Simulation summary

At the r2SCAN+rVV10 level, T-YTaO<sub>4</sub> (I4<sub>1</sub>/a, no. 88) shows an electron effective mass of 1.87 m_0.
According to vdW-DF-cx, MgZnO<sub>2</sub> (P3m1, no. 156) (-3% equibiaxial strain in (10-10)) has an electron effective mass of 0.31 m_0.